Relaxed structures from a DFT study of interstitial W at the Frank partial of vacancy type in Si (Fd-3m)

They can include metastable forms and reference structures, such as a clean host or a free molecule. Learned potentials proposed many of the starting structures, and made any amorphous part.

The defect in the dipole's cell (Si616W), relaxed in r2SCAN:
617
Lattice="21.269 -20.057 -2.2998 19.0102 20.057 1.6686 0 0 15.3992" pbc="T T T"
Si 34.036 -6.059 -0.573
Si 34.044 -3.665 -0.589
Si 29.522 -3.361 -0.554
Si 36.275 -2.79 -0.604
Si 31.859 -7.064 -0.545
Si 22.99 -13.392 -0.354
Si 23.019 -11.043 -0.362
Si 29.714 -10.603 -0.445
Si 25.245 -10.183 -0.394
Si 25.268 -7.833 -0.399
Si 20.742 -7.296 -0.359
Si 27.452 -6.867 -0.44
Si 20.735 -4.991 -0.361
Si 27.445 -4.519 -0.427
Si 22.937 -4.22 -0.371
Si 18.614 -1.135 -0.386
Si 18.434 -17.279 -0.312
Si 20.706 -16.526 -0.329
Si 20.735 -14.177 -0.328
Si 16.188 -13.313 -0.281
Si 16.202 -10.952 -0.281
Si 18.484 -10.336 -0.321
Si 18.502 -8.018 -0.335
Si 14.023 -6.872 -0.287
Si 14.041 -4.54 -0.329
Si 16.348 -4.165 -0.349
Si 22.792 -1.94 -0.316
Si 11.76 -9.699 -0.175
Si 11.733 -7.314 -0.152
Si 24.92 -1.146 -0.238
Si 24.691 1.106 -0.185
Si 7.357 -6.044 -0.072
Si 7.391 -3.628 -0.034
Si 9.662 -2.882 -0.042
Si 0.566 0.392 0.034
Si 2.815 -0.379 0.053
Si 7.312 0.44 0.137
Si 9.548 -0.348 0.244
Si 33.027 -0.442 1.249
Si 32.913 -2.884 1.337
Si 13.189 -1.366 1.267
Si 39.699 -0.379 1.321
Si 30.829 0.361 1.275
Si 37.452 0.394 1.306
Si 30.727 -6.35 1.395
Si 30.74 -3.93 1.38
Si 15.468 -1.137 1.42
Si 32.874 3.67 1.391
Si 32.925 6.088 1.437
Si 26.368 -13.261 1.542
Si 26.395 -10.886 1.527
Si 28.578 -9.892 1.489
Si 28.611 -7.506 1.482
Si 24.136 -7.126 1.535
Si 24.148 -4.791 1.544
Si 26.34 -3.818 1.517
Si 19.632 -1.918 1.546
Si 15.437 1.128 1.518
Si 30.589 2.96 1.462
Si 21.857 -17.287 1.593
Si 24.116 -16.49 1.58
Si 17.318 -14.121 1.634
Si 24.138 -14.128 1.569
Si 19.595 -13.42 1.603
Si 19.626 -11.079 1.599
Si 21.88 -10.311 1.568
Si 21.907 -7.975 1.562
Si 15.113 -7.742 1.632
Si 17.403 -7.236 1.593
Si 17.426 -4.939 1.576
Si 19.645 -4.223 1.566
Si 12.969 -3.651 1.594
Si 26.287 -1.483 1.61
Si 21.778 -1.146 1.596
Si 21.704 1.154 1.649
Si 17.544 1.95 1.585
Si 23.958 4.2 1.628
Si 26.265 4.566 1.615
Si 26.264 6.91 1.599
Si 28.537 7.422 1.557
Si 21.786 8.044 1.645
Si 28.511 9.793 1.555
Si 21.799 10.362 1.648
Si 24.079 10.988 1.617
Si 24.093 13.349 1.63
Si 12.841 -10.631 1.73
Si 15.114 -10.085 1.651
Si 28.039 0.216 1.734
Si 17.362 4.228 1.667
Si 12.775 4.417 1.734
Si 19.561 5.008 1.652
Si 19.548 7.314 1.667
Si 14.991 7.804 1.71
Si 15.022 10.164 1.718
Si 17.249 11.042 1.687
Si 17.278 13.395 1.691
Si 19.533 14.188 1.668
Si 19.56 16.538 1.679
Si 21.833 17.294 1.669
Si 8.411 -6.976 1.843
Si 10.659 -6.36 1.798
Si 10.665 -3.942 1.841
Si 23.844 1.931 1.761
Si 12.802 6.794 1.753
Si 10.565 10.59 1.774
Si 3.974 -3.547 1.919
Si 6.246 -2.798 1.908
Si 10.693 3.142 1.933
Si 6.228 3.659 1.94
Si 6.238 6.052 1.913
Si 8.418 7.05 1.879
Si 6.193 -0.386 2.037
Si 3.955 0.408 1.99
Si 3.991 2.801 1.953
Si 10.566 0.677 2.225
Si 29.797 -0.737 3.094
Si 12.61 -0.121 3.135
Si 36.28 -2.79 3.248
Si 36.334 -0.395 3.233
Si 34.107 0.404 3.202
Si 31.866 -7.075 3.316
Si 34.038 -6.058 3.279
Si 34.047 -3.662 3.265
Si 29.617 -3.181 3.302
Si 34.021 2.821 3.301
Si 36.293 3.57 3.286
Si 29.715 -10.607 3.408
Si 27.478 -6.801 3.415
Si 27.514 -4.424 3.425
Si 16.466 -1.899 3.364
Si 14.224 1.583 3.436
Si 29.616 4.034 3.395
Si 29.627 6.438 3.436
Si 31.874 7.04 3.376
Si 18.431 -17.276 3.538
Si 20.705 -16.523 3.521
Si 20.738 -14.173 3.523
Si 22.994 -13.385 3.497
Si 23.027 -11.033 3.489
Si 18.484 -10.336 3.528
Si 25.255 -10.163 3.457
Si 18.504 -8.016 3.514
Si 25.291 -7.804 3.454
Si 20.745 -7.291 3.489
Si 20.743 -4.982 3.486
Si 14.04 -4.543 3.52
Si 16.346 -4.167 3.5
Si 22.947 -4.206 3.47
Si 22.851 -1.919 3.492
Si 18.611 -1.136 3.458
Si 24.986 -1.11 3.515
Si 18.549 1.163 3.511
Si 27.326 3.681 3.544
Si 25.174 7.777 3.531
Si 25.172 10.125 3.531
Si 27.439 10.701 3.492
Si 16.185 -13.318 3.568
Si 16.201 -10.954 3.568
Si 14.022 -6.876 3.562
Si 24.948 1.152 3.634
Si 20.69 1.937 3.563
Si 13.976 3.867 3.633
Si 20.66 4.244 3.568
Si 16.164 4.82 3.603
Si 22.878 4.965 3.56
Si 16.159 7.146 3.626
Si 22.888 7.264 3.565
Si 18.384 7.997 3.597
Si 18.401 10.329 3.606
Si 20.654 11.102 3.579
Si 13.907 13.256 3.648
Si 20.68 13.441 3.588
Si 16.132 14.136 3.62
Si 22.956 14.147 3.563
Si 16.152 16.5 3.619
Si 18.41 17.3 3.609
Si 11.762 -9.705 3.672
Si 11.732 -7.318 3.697
Si 27.249 1.364 3.659
Si 11.666 7.487 3.692
Si 11.703 9.875 3.692
Si 13.881 10.88 3.651
Si 7.356 -6.041 3.782
Si 7.39 -3.626 3.818
Si 9.661 -2.881 3.808
Si 9.559 6.318 3.803
Si 2.816 -0.379 3.904
Si 0.568 0.393 3.887
Si 7.364 2.875 3.869
Si 9.547 3.889 3.852
Si 7.309 0.44 3.988
Si 9.546 -0.347 4.095
Si 30.766 0.359 5.018
Si 13.19 -1.368 5.117
Si 32.99 -0.431 5.099
Si 30.728 -6.344 5.245
Si 30.752 -3.92 5.218
Si 32.919 -2.872 5.19
Si 39.705 -0.379 5.178
Si 37.463 0.396 5.168
Si 32.886 3.658 5.248
Si 28.576 -9.886 5.337
Si 28.615 -7.497 5.329
Si 15.469 -1.138 5.269
Si 30.617 2.916 5.266
Si 32.921 6.08 5.283
Si 21.851 -17.287 5.446
Si 24.112 -16.49 5.431
Si 24.137 -14.127 5.419
Si 26.367 -13.259 5.392
Si 19.622 -11.083 5.449
Si 26.396 -10.883 5.377
Si 21.877 -10.315 5.417
Si 21.9 -7.982 5.411
Si 17.402 -7.238 5.441
Si 24.127 -7.136 5.383
Si 17.426 -4.94 5.424
Si 24.131 -4.808 5.389
Si 19.646 -4.223 5.412
Si 26.32 -3.857 5.367
Si 12.969 -3.653 5.443
Si 19.651 -1.917 5.377
Si 21.804 -1.15 5.412
Si 15.431 1.127 5.364
Si 17.537 1.949 5.427
Si 26.269 6.912 5.446
Si 28.555 7.375 5.376
Si 28.521 9.76 5.394
Si 17.314 -14.124 5.485
Si 19.592 -13.422 5.453
Si 15.111 -10.091 5.501
Si 15.111 -7.746 5.481
Si 26.108 -1.562 5.496
Si 21.745 1.15 5.469
Si 23.899 1.906 5.535
Si 17.362 4.228 5.514
Si 23.956 4.183 5.479
Si 26.253 4.577 5.459
Si 19.562 5.008 5.497
Si 19.547 7.315 5.515
Si 21.784 8.044 5.493
Si 21.799 10.363 5.497
Si 17.249 11.043 5.537
Si 24.078 10.988 5.462
Si 24.092 13.35 5.478
Si 17.278 13.395 5.541
Si 19.533 14.188 5.519
Si 19.56 16.539 5.53
Si 21.833 17.295 5.519
Si 12.837 -10.641 5.579
Si 10.659 -6.363 5.646
Si 12.775 4.418 5.585
Si 12.802 6.795 5.603
Si 14.992 7.804 5.561
Si 15.023 10.163 5.569
Si 10.568 10.582 5.629
Si 8.414 -6.989 5.689
Si 10.664 -3.945 5.69
Si 27.738 0.141 5.72
Si 8.418 7.048 5.731
Si 3.973 -3.546 5.769
Si 6.244 -2.796 5.759
Si 3.951 0.408 5.844
Si 3.989 2.801 5.805
Si 10.694 3.142 5.783
Si 6.227 3.658 5.792
Si 6.238 6.051 5.765
Si 6.191 -0.385 5.889
Si 10.569 0.677 6.075
Si 29.702 -0.671 6.845
Si 12.612 -0.122 6.984
Si 34.087 0.403 7.049
Si 34.038 -6.053 7.129
Si 34.048 -3.656 7.117
Si 29.59 -3.145 7.112
Si 36.28 -2.79 7.101
Si 36.319 -0.395 7.081
Si 36.291 3.568 7.14
Si 31.865 -7.067 7.166
Si 16.48 -1.899 7.208
Si 34.021 2.819 7.161
Si 29.625 3.983 7.239
Si 31.868 7.026 7.225
Si 22.991 -13.386 7.347
Si 23.025 -11.034 7.338
Si 29.714 -10.602 7.256
Si 25.254 -10.162 7.306
Si 25.289 -7.803 7.301
Si 20.737 -7.299 7.339
Si 27.48 -6.8 7.264
Si 20.732 -4.992 7.335
Si 27.512 -4.423 7.271
Si 16.347 -4.167 7.348
Si 22.932 -4.217 7.32
Si 18.628 -1.138 7.296
Si 18.556 1.162 7.342
Si 14.226 1.582 7.286
Si 29.625 6.403 7.275
Si 27.446 10.68 7.334
Si 18.417 -17.278 7.396
Si 20.697 -16.526 7.375
Si 20.734 -14.175 7.374
Si 16.178 -13.324 7.419
Si 16.196 -10.961 7.419
Si 18.478 -10.342 7.378
Si 18.497 -8.023 7.364
Si 14.022 -6.878 7.411
Si 14.041 -4.544 7.369
Si 22.767 -1.936 7.361
Si 24.874 -1.116 7.408
Si 20.698 1.935 7.377
Si 27.318 3.687 7.381
Si 20.656 4.241 7.413
Si 22.87 4.962 7.402
Si 22.89 7.262 7.409
Si 25.175 7.787 7.371
Si 18.385 7.996 7.447
Si 25.171 10.129 7.377
Si 20.654 11.102 7.429
Si 20.679 13.441 7.438
Si 22.955 14.148 7.412
Si 11.761 -9.71 7.521
Si 11.731 -7.322 7.546
Si 24.843 1.149 7.501
Si 13.978 3.865 7.482
Si 16.167 4.818 7.452
Si 16.16 7.145 7.476
Si 11.668 7.485 7.544
Si 11.705 9.872 7.547
Si 18.402 10.329 7.456
Si 13.882 10.881 7.502
Si 13.909 13.257 7.5
Si 16.134 14.135 7.472
Si 16.153 16.499 7.472
Si 18.41 17.301 7.46
Si 7.358 -6.045 7.626
Si 27.122 1.386 7.583
Si 7.392 -3.629 7.665
Si 9.662 -2.882 7.657
Si 0.562 0.393 7.747
Si 7.365 2.875 7.719
Si 9.549 3.888 7.703
Si 9.56 6.317 7.654
Si 2.812 -0.379 7.76
Si 7.313 0.44 7.837
Si 9.549 -0.348 7.944
Si 30.706 0.359 8.837
Si 32.944 -0.429 8.938
Si 30.724 -3.888 9.05
Si 32.903 -2.868 9.036
Si 13.2 -1.368 8.964
Si 39.684 -0.378 9.034
Si 37.428 0.393 9.029
Si 30.718 -6.323 9.085
Si 15.481 -1.137 9.114
Si 30.602 2.9 9.14
Si 32.871 3.649 9.106
Si 32.914 6.071 9.135
Si 26.367 -13.258 9.241
Si 26.395 -10.882 9.226
Si 28.576 -9.884 9.186
Si 28.613 -7.494 9.179
Si 24.122 -7.14 9.232
Si 24.122 -4.813 9.238
Si 26.31 -3.865 9.211
Si 19.623 -1.922 9.242
Si 15.442 1.127 9.209
Si 28.557 7.351 9.226
Si 28.524 9.743 9.241
Si 21.855 -17.287 9.292
Si 24.115 -16.489 9.278
Si 17.305 -14.129 9.338
Si 24.138 -14.127 9.268
Si 19.585 -13.427 9.304
Si 19.618 -11.087 9.298
Si 21.873 -10.319 9.267
Si 21.895 -7.986 9.26
Si 15.107 -7.75 9.331
Si 17.397 -7.242 9.291
Si 17.421 -4.944 9.274
Si 19.639 -4.228 9.263
Si 12.971 -3.652 9.293
Si 26.07 -1.574 9.34
Si 21.766 -1.15 9.287
Si 21.674 1.15 9.318
Si 17.551 1.947 9.269
Si 23.942 4.192 9.328
Si 26.24 4.599 9.287
Si 19.563 5.005 9.346
Si 26.261 6.927 9.287
Si 21.787 8.04 9.339
Si 21.8 10.36 9.346
Si 24.078 10.993 9.308
Si 24.092 13.352 9.326
Si 12.832 -10.646 9.429
Si 15.106 -10.095 9.351
Si 23.806 1.921 9.385
Si 17.364 4.225 9.364
Si 12.778 4.414 9.434
Si 19.549 7.312 9.363
Si 14.993 7.803 9.411
Si 15.024 10.163 9.42
Si 17.25 11.042 9.388
Si 17.278 13.395 9.393
Si 19.533 14.189 9.37
Si 19.558 16.539 9.383
Si 21.832 17.294 9.371
Si 8.415 -6.986 9.534
Si 10.661 -6.361 9.494
Si 10.666 -3.943 9.539
Si 27.686 0.133 9.544
Si 12.805 6.79 9.453
Si 10.568 10.587 9.479
Si 3.975 -3.549 9.619
Si 6.246 -2.798 9.607
Si 10.696 3.14 9.632
Si 6.228 3.659 9.64
Si 6.239 6.053 9.614
Si 8.418 7.051 9.58
Si 6.195 -0.386 9.737
Si 3.958 0.408 9.691
Si 3.991 2.801 9.653
Si 10.573 0.675 9.924
Si 29.64 -0.656 10.691
Si 12.62 -0.12 10.832
Si 36.264 -0.395 10.942
Si 34.002 0.393 10.923
Si 31.861 -7.071 11
Si 34.031 -6.053 10.976
Si 34.03 -3.656 10.967
Si 29.568 -3.132 10.961
Si 36.264 -2.791 10.952
Si 33.983 2.811 11.032
Si 36.267 3.562 10.999
Si 29.715 -10.608 11.101
Si 25.287 -7.804 11.15
Si 27.474 -6.801 11.113
Si 27.503 -4.423 11.117
Si 16.471 -1.899 11.065
Si 14.238 1.582 11.134
Si 29.616 3.949 11.143
Si 29.623 6.379 11.136
Si 31.862 7.019 11.077
Si 18.427 -17.279 11.237
Si 20.702 -16.525 11.22
Si 20.735 -14.175 11.221
Si 22.992 -13.386 11.196
Si 23.024 -11.034 11.187
Si 18.477 -10.342 11.228
Si 25.253 -10.163 11.156
Si 18.496 -8.023 11.214
Si 20.735 -7.3 11.188
Si 20.728 -4.994 11.186
Si 14.041 -4.543 11.219
Si 16.347 -4.167 11.199
Si 22.928 -4.22 11.172
Si 22.765 -1.94 11.223
Si 18.616 -1.137 11.163
Si 18.538 1.162 11.204
Si 20.675 1.939 11.243
Si 27.301 3.726 11.204
Si 25.17 7.8 11.214
Si 25.169 10.139 11.224
Si 27.445 10.685 11.175
Si 16.173 -13.322 11.271
Si 16.195 -10.959 11.27
Si 14.022 -6.876 11.261
Si 24.873 -1.116 11.269
Si 24.765 1.148 11.324
Si 27.016 1.446 11.311
Si 13.979 3.864 11.333
Si 20.654 4.244 11.268
Si 16.168 4.816 11.301
Si 22.872 4.965 11.259
Si 16.162 7.143 11.325
Si 22.887 7.265 11.262
Si 18.387 7.994 11.296
Si 18.403 10.327 11.305
Si 20.656 11.1 11.277
Si 13.907 13.259 11.349
Si 20.681 13.439 11.287
Si 16.132 14.136 11.323
Si 22.957 14.145 11.263
Si 16.148 16.501 11.327
Si 18.406 17.301 11.313
Si 11.762 -9.703 11.369
Si 11.732 -7.316 11.395
Si 11.669 7.482 11.391
Si 11.707 9.869 11.392
Si 13.882 10.881 11.351
Si 7.358 -6.044 11.474
Si 7.392 -3.629 11.514
Si 9.663 -2.882 11.507
Si 9.561 6.316 11.501
Si 2.817 -0.38 11.604
Si 0.569 0.393 11.587
Si 7.366 2.874 11.567
Si 9.55 3.887 11.551
Si 7.314 0.439 11.686
Si 9.551 -0.348 11.793
Si 13.192 -1.366 12.816
Si 32.865 -0.443 12.838
Si 30.55 0.212 12.782
Si 30.72 -6.346 12.923
Si 30.715 -3.922 12.886
Si 32.889 -2.883 12.898
Si 39.695 -0.38 12.869
Si 37.446 0.392 12.855
Si 28.577 -9.895 13.031
Si 28.611 -7.51 13.021
Si 15.472 -1.137 12.97
Si 32.846 3.653 12.988
Si 32.908 6.072 12.99
Si 21.855 -17.288 13.14
Si 24.115 -16.491 13.127
Si 24.137 -14.129 13.117
Si 26.367 -13.262 13.089
Si 19.622 -11.083 13.147
Si 26.394 -10.888 13.074
Si 21.876 -10.315 13.116
Si 21.899 -7.98 13.109
Si 17.402 -7.237 13.142
Si 24.126 -7.133 13.081
Si 17.424 -4.94 13.126
Si 24.128 -4.8 13.089
Si 19.644 -4.224 13.116
Si 26.319 -3.841 13.059
Si 12.97 -3.651 13.143
Si 19.633 -1.918 13.1
Si 15.439 1.127 13.068
Si 17.547 1.949 13.133
Si 30.549 2.985 13.144
Si 26.246 4.633 13.114
Si 26.257 6.956 13.134
Si 28.551 7.381 13.064
Si 28.522 9.765 13.087
Si 17.314 -14.124 13.184
Si 19.591 -13.423 13.151
Si 15.112 -10.085 13.202
Si 15.111 -7.741 13.182
Si 26.089 -1.533 13.212
Si 21.78 -1.147 13.153
Si 27.664 0.255 13.203
Si 21.673 1.154 13.179
Si 23.806 1.927 13.245
Si 17.362 4.227 13.216
Si 23.951 4.198 13.188
Si 19.561 5.007 13.2
Si 19.549 7.314 13.216
Si 21.786 8.044 13.192
Si 21.8 10.362 13.197
Si 17.251 11.041 13.237
Si 24.08 10.988 13.164
Si 24.094 13.349 13.179
Si 17.279 13.394 13.241
Si 19.534 14.187 13.219
Si 19.561 16.537 13.231
Si 21.834 17.293 13.22
Si 12.837 -10.627 13.28
Si 10.66 -6.361 13.346
Si 12.777 4.415 13.284
Si 12.804 6.791 13.303
Si 14.993 7.802 13.26
Si 15.024 10.162 13.268
Si 10.566 10.584 13.319
Si 8.413 -6.982 13.384
Si 10.665 -3.943 13.39
Si 8.419 7.047 13.427
Si 3.975 -3.548 13.468
Si 6.246 -2.798 13.456
Si 3.957 0.408 13.539
Si 3.991 2.8 13.502
Si 10.694 3.142 13.482
Si 6.228 3.658 13.489
Si 6.239 6.051 13.462
Si 6.195 -0.386 13.586
Si 10.569 0.677 13.774
Si 29.406 -1.043 14.321
Si 12.613 -0.12 14.684
Si 34.075 0.402 14.729
Si 36.311 -0.395 14.767
Si 36.293 3.567 14.841
Si 16.469 -1.897 14.916
Si 34.023 2.816 14.865
Si 31.873 7.044 14.931
W 29.283 1.283 15.027
Si 26.885 1.515 15.035
Si 14.229 1.582 14.988
Si 27.323 3.778 15.027
Si 29.647 4.143 14.983
Si 29.604 6.521 15.021
Si 27.443 10.69 15.028
Si 18.551 1.165 15.063
Si 20.692 1.94 15.113
Si 20.654 4.245 15.12
Si 22.869 4.97 15.111
Si 22.887 7.269 15.113
Si 25.174 7.786 15.082
Si 18.386 7.996 15.147
Si 25.171 10.13 15.083
Si 20.656 11.101 15.129
Si 20.681 13.44 15.138
Si 22.958 14.146 15.113
Si 13.977 3.865 15.184
Si 16.166 4.818 15.153
Si 16.16 7.145 15.176
Si 11.667 7.487 15.24
Si 11.703 9.876 15.24
Si 18.403 10.328 15.156
Si 13.881 10.881 15.199
Si 13.905 13.258 15.195
Si 16.132 14.135 15.17
Si 16.149 16.499 15.17
Si 18.408 17.3 15.158
Si 7.365 2.875 15.417
Si 9.548 3.889 15.401
Si 9.56 6.318 15.352
